Calculated properties

VN in I41md was studied in HSE06 with spin–orbit coupling, where its intrinsic Seebeck coefficient along the a axis at 300 K equals 374 uV/K, its intrinsic Seebeck coefficient along the a axis at 600 K equals 198 uV/K, its intrinsic Seebeck coefficient along the a axis at 900 K equals 136 uV/K, its thermoelectric power of the undoped crystal parallel to the c axis at 300 K equals 91 uV/K, its thermoelectric power of the undoped crystal parallel to the c axis at 600 K equals 39 uV/K and its thermoelectric power of the undoped crystal parallel to the c axis at 900 K equals 35 uV/K.

Electrons as charge carriers in r-BS in R3̄m was studied in r2SCAN with spin–orbit coupling, where its S at carrier concentration 1e+18 cm⁻³ and T = 600 K equals -729 uV/K, its S at carrier concentration 1e+19 cm⁻³ and T = 600 K equals -531 uV/K, its S at carrier concentration 1e+20 cm⁻³ and T = 600 K equals -334 uV/K and its S at carrier concentration 1e+21 cm⁻³ and T = 600 K equals -144 uV/K.

Within DFT (r2SCAN), Mg6CdZnO8 in P4/mmm is found to have a ΔEf of -2.51 eV per atom.

Cs2NaErCl6 in Fm-3m was studied in r2SCAN+rVV10, where its vibrational free energy at 50 K equals 22 meV per atom, its vibrational free energy at 100 K equals 14 meV per atom, its vibrational free energy at 200 K equals -15 meV per atom, its vibrational free energy at 298 K equals -55 meV per atom, its vibrational free energy at 600 K equals -221 meV per atom and its vibrational free energy at 1000 K equals -501 meV per atom.

Holes in the valence band of Ag₆SiO₈S in I4₁/amd was studied in HSE06 with spin–orbit coupling, where its S at carrier concentration 1e+18 cm⁻³ and T = 900 K equals 332 uV/K, its S at carrier concentration 1e+19 cm⁻³ and T = 900 K equals 451 uV/K, its S at carrier concentration 1e+20 cm⁻³ and T = 900 K equals 261 uV/K and its S at carrier concentration 1e+21 cm⁻³ and T = 900 K equals 82 uV/K.

SrGaAsO in P63mc was studied in DFT (r2SCAN) (remark: signs depend on the cell's orientation), where its linear electrooptic coefficient r33 (ionic term) equals 0.69 pm/V, its linear electrooptic coefficient r51 (ionic term) equals 0.74 pm/V and its linear electrooptic coefficient r13 (ionic term) equals 0.19 pm/V.

Within r2SCAN+rVV10, W2TeSe3 in P3m1 (remark: without LO-TO splitting) is found to have an ω_max(Γ) of 303 cm⁻¹.

The O 1s core level of hexagonal SrNiO3 in P63/mmc (reference: IrO2, in space group 136) was studied in DFT (r2SCAN), where its VBM-referenced binding energy (BE) equals 528.03 eV, its core-level ΔEb equals -1.97 eV, its initial-state CLS equals -2.59 eV and its relaxation contribution to the binding energy shift equals 0.62 eV.

agmantinite (SnMnAg₂S₄) (at 300 K) was studied in DFT (r2SCAN), where its κL,a equals 1.2 W/mK, its lattice thermal conductivity along [010] equals 0.80 W/mK and its c-axis lattice thermal conductivity equals 0.96 W/mK.

Holes in the valence band of Al₄HfC₄ in P3̄m1 was studied in r2SCAN with spin–orbit coupling (remark: The undoped crystal's own electrons and holes change the coefficient by 10 μV/K or more up to 10²¹ per cm³ at 300 K, up to 10²¹ at 600 K and up to 10²¹ at 900 K, and the second set's often at heavier doping and lower temperature too. Those values, of which some even have their sign reversed, hang on the overlap, and on giving electrons and holes the same relaxation time. r2SCAN can close a real gap. HSE06 gives these bands no gap), where its S at carrier concentration 1e+18 cm⁻³ and T = 600 K equals 0 uV/K, its S at carrier concentration 1e+19 cm⁻³ and T = 600 K equals 0 uV/K, its S at carrier concentration 1e+20 cm⁻³ and T = 600 K equals 1 uV/K and its S at carrier concentration 1e+21 cm⁻³ and T = 600 K equals 9 uV/K.

Within DFT (r2SCAN), MoSc₆O₁₂ in R3̄ (at 300 K) is found to have a median phonon MFP for thermal transport of 44 nm, a thermal-conductivity-weighted median phonon group velocity of 4.3 km s⁻¹ and a τ_median of heat-conducting phonons of 7.6 ps.

InBa₂O₃Br in P4/nmm (at 300 K) was studied in DFT (r2SCAN), where its median group velocity of heat-carrying phonons along the direction of highest thermal conductivity equals 1.7 km s⁻¹ and its τ_median of heat carriers along the axis of largest κ equals 5.6 ps.

Within r2SCAN with spin–orbit coupling, holes in the valence band of Ba₂GeO₂S₂ in P2₁/m is found to have a S at carrier concentration 1e+18 cm⁻³ and T = 900 K of 720 uV/K, a S at carrier concentration 1e+19 cm⁻³ and T = 900 K of 521 uV/K, a S at carrier concentration 1e+20 cm⁻³ and T = 900 K of 323 uV/K and a S at carrier concentration 1e+21 cm⁻³ and T = 900 K of 126 uV/K.

GaIn₇P₈ in F4̄3m was studied in DFT (r2SCAN), where its explicit (electron-phonon) part of the temperature derivative of the energy gap at 300 K equals -0.25 meV/K, its zero-point vibrational correction to the bandgap without lattice expansion equals -47 meV and its fixed-lattice el-ph ΔEg(300 K) including ZPR equals -101 meV.

Within HSE06 with spin–orbit coupling, holes in the valence band of GaAgGeSe₄ in I4̄ is found to have a maximum PF/τ at 300 K of 27 ×10¹⁰ W/(m K² s), a maximum PF/τ at 600 K of 47 ×10¹⁰ W/(m K² s) and a maximum PF/τ at 900 K of 54 ×10¹⁰ W/(m K² s).

TbCl2F in C2/c was studied in DFT (r2SCAN), where its Tb a-axis RMS displacement at 298 K equals 0.086 angstrom, its Tb rms displacement from equilibrium along b, ⟨u_b²⟩^(1/2), at 298 K equals 0.086 angstrom, its r.m.s. amplitude of thermal vibration of Tb along the c-axis at T = 298 K equals 0.080 angstrom, its Cl a-axis RMS displacement at 298 K equals 0.107 angstrom, its Cl rms displacement from equilibrium along b, ⟨u_b²⟩^(1/2), at 298 K equals 0.123 angstrom and its r.m.s. amplitude of thermal vibration of Cl along the c-axis at T = 298 K equals 0.116 angstrom.

Within r2SCAN+U and HSE06, CoCuYBaO₅ in P4mm is found to have a C11 of 264 GPa, a C12 of 166 GPa, a C13 of 69.7 GPa, a C33 of 128 GPa, a C44 of 51.1 GPa and a C66 of 127 GPa.

CrCuAgF₆ in C2/c was studied in r2SCAN+U and HSE06, where its wavenumber of the highest-lying longitudinal polar phonon equals 619 cm⁻¹.

β-ReCl4 in P2/c was studied in hybrid DFT (HSE06), where its electronic contribution to the dielectric constant equals 4.36, its refractive index equals 2.09, its birefringence Δn equals 0.408, its sub-bandgap reflectance equals 0.124 and its electronic dipole polarizability equals 15.0 Å³ per formula unit.

ZnGeO₃ in C2/c was studied in DFT (r2SCAN), where its electronic contribution to the dielectric constant equals 3.73, its ionic dielectric constant equals 6.89, its refractive index equals 1.93, its birefringence Δn equals 0.045, its sub-bandgap reflectance equals 0.101 and its electronic dipole polarizability equals 6.35 Å³ per formula unit.

Electrons as charge carriers in BiZnBa₂Sb in Cmc2₁ was studied in HSE06 with spin–orbit coupling, where its S at carrier concentration 1e+18 cm⁻³ and T = 300 K equals -207 uV/K, its S at carrier concentration 1e+19 cm⁻³ and T = 300 K equals -83 uV/K and its S at carrier concentration 1e+20 cm⁻³ and T = 300 K equals -60 uV/K.

Within DFT (r2SCAN), L10 NiCo in P4/mmm is found to have an average on-site harmonic force constant for cobalt of 163 N/m and an average on-site harmonic force constant for nickel of 165 N/m.

rhombohedral Al4C3 in R-3m was studied in DFT (r2SCAN), where its hole effective mass in the Fröhlich model equals 1.7 m_e and its Fröhlich effective mass for electrons equals 0.41 m_e.

Within r2SCAN with spin–orbit coupling, holes in In5As3S3 in Pmm2 (remark: The undoped crystal's own electrons and holes change the coefficient by 10 μV/K or more up to 10¹⁸ per cm³ at 900 K, and the second set's often at heavier doping and lower temperature too. Those values hang on the gap, and on giving electrons and holes the same relaxation time. r2SCAN usually makes a gap too narrow. HSE06 gives these bands a gap of 0.98 eV) is found to have a S at carrier concentration 1e+18 cm⁻³ and T = 900 K of 290 uV/K, a S at carrier concentration 1e+19 cm⁻³ and T = 900 K of 359 uV/K, a S at carrier concentration 1e+20 cm⁻³ and T = 900 K of 178 uV/K and a S at carrier concentration 1e+21 cm⁻³ and T = 900 K of 81 uV/K.